Computed values

compound; space group; system; functional; result
InBi (indium monobismuthide); P-6m2; under uniaxial strain of -1% in the [0001] direction; WC; mean Fermi velocity ⟨vF⟩ 9.427 10⁵ m/s
Na2LaYS4; I-4m2; -; HSE; theoretical Eg (direct) 3.235 eV